We ran LDA on Ti5AlPb2 in I4/mcm, tetragonal (remark: doubtful: it includes the strain energy of another functional's geometry) and found that its energy of formation is -0.3 eV per atom.
We ran rVV10 on a nanosheet of WMoS2Te2 in Pm, monoclinic (1L) and found that its energy of formation is -0.4 eV per atom.
We ran PET-MAD-S 1.6 (machine-learned potential) on ZnCd5Se3Te2S in Pm, monoclinic and found that its energy of formation is -0.7 eV per atom.
When Zn2HgBiI3 in Pm, monoclinic is calculated with r²SCAN, the energy of formation is -0.4 eV per atom.
When TiTaO4 in P2/c, monoclinic is calculated with OFR2 (remark: doubtful: it includes the strain energy of another functional's geometry), the energy of formation is -3.0 eV per atom.
When Ti4MoWP4 in P4/m, tetragonal is calculated with r2SCAN-L, the energy of formation is -0.9 eV per atom.
When TiTaCo2Al4 in P4mm, tetragonal is calculated with SCAN+rVV10 (remark: doubtful: it includes the strain energy of another functional's geometry), the energy of formation is -0.3 eV per atom.
When InB4N4P in R3m is calculated with MACE-MPA-0 (machine-learned potential) (remark: doubtful: it relaxed to a cell whose proportions differ from the given one's by over 8%), the energy of formation is -0.2 eV per atom.
We ran GGA-PBEsol on ScV2 in I4/mmm, tetragonal and found that its energy of formation is 0.1 eV per atom.
We ran HSE on Ag5Al7 in Cmmm and found that its energy of formation is 0.0 eV per atom.
When a nanosheet of HfSTe in P3m1, trigonal (1L) is calculated with MACE-MPA-0 (machine-learned potential) (remark: doubtful: it includes the strain energy of another functional's geometry), the energy of formation is -1.2 eV per atom.
When Sc6Ru4CuAu in I4/mmm, tetragonal is calculated with MS-B86bl (remark: doubtful: it includes the strain energy of another functional's geometry), the energy of formation is -0.6 eV per atom.
We ran r2SCAN+rVV10 on BaLaSi2 in Cmcm, orthorhombic (remark: doubtful: it includes the strain energy of another functional's geometry) and found that its energy of formation is -0.7 eV per atom.
We ran GGA-PBEsol on Hf4Zr4Ir4Co3Ni in P-43m (remark: not the ground state) and found that its energy of formation is -0.6 eV per atom.
When RhPdAu7 in Imm2, orthorhombic is calculated with MACE-MPA-0 (machine-learned potential), the energy of formation is 0.0 eV per atom.
We ran BEEF-vdW on La2AgCu in Pmc21, orthorhombic (remark: doubtful: it includes the strain energy of another functional's geometry) and found that its energy of formation is -0.2 eV per atom.
When Li4CuNBr2 in Immm, orthorhombic is calculated with WC (remark: doubtful: it includes the strain energy of another functional's geometry), the energy of formation is -1.1 eV per atom.
We ran BEEF-vdW on HfZrBiSb in P-3m1 (remark: doubtful: it includes the strain energy of another functional's geometry) and found that its energy of formation is -0.3 eV per atom.
When Ti2In5 in P4/mbm, tetragonal is calculated with r²SCAN, the energy of formation is -0.2 eV per atom.
When SnPt2O6 in C2/m, monoclinic is calculated with r2SCAN+D3(BJ), the energy of formation is -0.9 eV per atom.
We ran MACE-MPA-0 (machine-learned potential) on MgCd2Hg2S5 in Imm2, orthorhombic and found that its energy of formation is -0.6 eV per atom.
We ran SG4 on Y6GaSb2 in P-62m, hexagonal (remark: doubtful: it includes the strain energy of another functional's geometry) and found that its energy of formation is -0.7 eV per atom.
When a sheet of WMo4Se10 in Cm (1 layer) is calculated with LDA (remark: doubtful: it includes the strain energy of another functional's geometry), the energy of formation is -0.6 eV per atom.
We ran PET-OMat-S (machine-learned potential) on MgAu4Zn2Al in R-3m, rhombohedral and found that its energy of formation is -0.4 eV per atom.
We ran HSE on AlNb2W5 in Pm, monoclinic and found that its energy of formation is 0.0 eV per atom.
We ran PET-OMat-S+D3(BJ) (machine-learned potential) on AuAlS2 in R-3m, rhombohedral and found that its energy of formation is -0.8 eV per atom.
We ran r2SCAN+D3(BJ) on HfTaS2Se2 in Cm, monoclinic and found that its energy of formation is -1.4 eV per atom.
We ran GGA-PBEsol on NbNi5 in F-43m, cubic and found that its energy of formation is -0.2 eV per atom.
When Ni2SeTe2 in P-1 is calculated with GGA-PBEsol, the energy of formation is -0.2 eV per atom.
We ran rVV10 on a nanosheet of In5Ga3Te4Se4 in Cm, monoclinic (1L) and found that its energy of formation is -0.2 eV per atom.
When Ca2Ir2Al3 in C2/m is calculated with OFR2 (remark: doubtful: it includes the strain energy of another functional's geometry), the energy of formation is -0.7 eV per atom.
We ran PET-OMAD-S (machine-learned potential) on In3GaAl2P6 in Cm, monoclinic and found that its energy of formation is -0.3 eV per atom.